Simulation summary

## GaAlSc4Y2N8 [Cmmm, No. 65]
PET-OMAD-S (machine-learned potential) results
remark: doubtful: the cell and its end members may not have kept one structure
mixing energy relative to YSc2AlN4 and YSc2GaN4 in the I4/mmm structure: -1.839 meV/atom